LDA gives AlGa3P2Sb2 [C2, no. 5] (biaxial ε∥ = -2%, (100) plane) an energy relative to the unstrained cell of 6.957 meV/atom and a mean in-plane stress, positive in tension of -2.437 GPa.

OFR2 gives Pd2Si3 [P63/mmc, no. 194] a volume of 15.6 Å³ per atom.

GGA-PBEsol gives Au6Sb3Te2Se [Cm, no. 8] a volume of 22.6 Å³ per atom.

DD-RSH-CAM+SOC gives LaAgOSe [P4/nmm, no. 129] (ε_[001] = +2%, uniaxial) a calculated smallest direct gap of 2.444 eV.

revTPSS predicts that Zr2HfS2Se4 [P3m1] has a hole mass (harmonic mean over directions) of 0.267 m_e.

r²SCAN gives zirconium nitride [P-62m, no. 189] a resistivity times mean free path, ρλ (along c) of 7.285 10⁻¹⁶ Ω m².

PBE0 predicts that CsRb2NaF4 [Imm2, no. 44] has a lowest optical phonon at the zone centre (negative if imaginary) of 11.90 cm⁻¹.

MGGAC predicts that Hf2Ti2O [P4/mmm, no. 123] (ε_[110] = +1%, uniaxial) has a density of states within about 0.2 eV of the Fermi level of 0.632 states/eV per atom.

BEEF-vdW gives CoFBr [P21/m, no. 11] a volume of 20.3 Å³ per atom.

GGA-PBEsol gives Rb2KNbO4 [I-42m] a static dielectric constant of 5.8.

HSE06 predicts that Nb5Hf [C2/m, no. 12] (in the Nb5V lattice) has a calculated band gap of 0.00 eV.

r²SCAN gives Mg7Se2Te5 [R3m, no. 160] a volume of 31.5 Å³ per atom.

SOGGA predicts that RbTlO2 [R3m, no. 160] has a formation energy of -1.02 eV per atom.

HSE06 gives Sr3FeCu2O6 [C2/m, no. 12] (in the Ca3FeCu2O6 lattice) a magnetic moment of 0.33 μB per atom.

GGA-PBEsol gives WMo3N4 [P-3m1] an elastic constant C33 of 819.7 GPa, an elastic constant C44 of 233.3 GPa, a Poisson's ratio (Hill average) of 0.253, a longitudinal speed of sound in a polycrystal of 7.924 km/s, a transverse speed of sound in a polycrystal of 4.559 km/s and an elastic Debye temperature of 703.1 K.

GGA-PBEsol gives TiMnRhSn [F-43m, no. 216] a shear modulus (Hill average) of 96.67 GPa, a Young's modulus (Hill average) of 250.5 GPa, an elastic constant C11 of 324.0 GPa, an elastic constant C12 of 144.3 GPa, an elastic constant C44 of 101.5 GPa and a Poisson's ratio (Hill average) of 0.296.

CHGNet 0.3.0 (machine-learned potential) gives BaMnWO6 [P312] (+1% uniaxial strain along [11-20]) a volume of 15.2 Å³ per atom.

LDA predicts that Al4C2SSe [I-4, no. 82] has a hole mass (harmonic mean over directions) of 0.429 m_e.

r²SCAN gives GaAl2N3 [Immm, no. 71] (biaxial ε∥ = -1.5%, (010) plane) an energy relative to the unstrained cell of 6.037 meV/atom and a mean in-plane stress, positive in tension of -7.511 GPa.

HSE06 gives In3ScO6 [R-3, no. 148] (in the Y3ScO6 lattice) a calculated smallest direct gap of 3.049 eV.

r²SCAN gives CuAgCdSnSTe3 [P1, no. 1] a formation energy of -0.32 eV per atom.

r²SCAN predicts that YIn2Cu3O6 [C2/m, no. 12] (remark: doubtful) has a hole mass (harmonic mean over directions) of 3.376 m_e.

WC predicts that Hf2TiZr6Ag3 [Cmmm, no. 65] (biaxial ε∥ = -1.5%, (001) plane) has a density of states within about 0.4 eV of the Fermi level of 0.884 states/eV per atom.

GGA-PBEsol predicts that Rh4CuAl5 [P4/mmm] has a volume of 13.1 Å³ per atom.